Calculated properties

reconstructed F/NH-containing amorphous Si₃N₄ with 5.2 nm⁻² of N each substituted by 3 F, 1.16 nm² cell | r2SCAN+rVV10 (remark: a rebuilt layer, which a real surface needn't reach; one patch of a glass that a learned potential made) | vacuum-level shift ΔE_vac from the unmodified surface, with the slab-interior potential as reference: 1.03 eV
HCl-modified GaN(0001) (3.8 HCl adsorbed per nm², top Ga initially 75% NH₂-capped and 25% NH₃-capped), 1.05 nm² cell | rev-vdW-DF2//r2SCAN+rVV10 (remark: a rebuilt layer, which a real surface needn't reach; the polar slab has an unscreened field) | vacuum-level shift ΔE_vac from the unmodified surface, with the slab-interior potential as reference: 1.29 eV